r²SCAN0 run on antifluorite sodium monoxide finished: computed energy band gap = 4.7 eV
r2SCAN run on BaRh2Si2 in P21/c finished: computed energy band gap = 0.0 eV